{"compound": "InSbSe4", "space_group": "P2/m", "method": "rVV10", "volume [Å3/atom]": 26.1}